With hybrid DFT (HSE06), we obtain for Ba3Al2Ge4 in C2/m, No. 12 a computed band gap of 0.00 eV.